First-principles data

Formula  System  Theory  Remark  Binding energy per atom against isolated adatoms (positive if bound) [eV]  Energy per atom relative to the bulk metal [eV]  Binding energy per atom against free atoms (positive if bound) [eV]
W_3 cluster on Si(110):H with each top-layer Si atom bonded to one H  minimum-energy geometry found, adsorbate–surface reaction allowed  r2SCAN+rVV10  this method missed its lab check; it reacts with the surface, and a lower structure may well be missing  0.75  2.79  5.56